Calculated properties

* alpha-cristobalite SiO2 (101) surface carrying 4.9 × 10¹⁴ single silanols/cm², band of the antisymmetric Si-O stretch of O bonded to Mg and two Si (one mode per cell) at the reacting site after the step Mg-O-H* + HfCl4 → Mg-O-HfCl3* + HCl (earlier: MgCp2 binds at O-H and loses Cp as CpH, then H2O replaces the grafted group's Cp with OH, releasing CpH), cell area 1.6 nm²: r2SCAN+rVV10 (remark: such values missed their lab check in r2SCAN+rVV10; the product may have lower forms) wave number (harmonic) 1016 cm^-1, harmonic wavenumber ν̃ of the deuterated analogue (D instead of H) 1015 cm^-1
* β-Si3N4(0001) with 6.0 NH2 and 6.0 NH per nm², gain peak (mostly the antisymmetric N-H stretch of weakly hydrogen-bonded NH2 bonded to Hf and Si) in the infrared difference spectrum (after less before, reacting groups only, field normal to the surface, 20 cm-1 line width) of the step N-HfCl3* + N2H4 → N-HfCl2(NHNH2)* + HCl (earlier: HfCl4 binds at N-H and loses Cl as HCl), 1.5 nm² cell: r2SCAN+rVV10 (remark: such values missed their lab check in r2SCAN+rVV10; the product may have lower forms) wave number (harmonic) 3527 cm^-1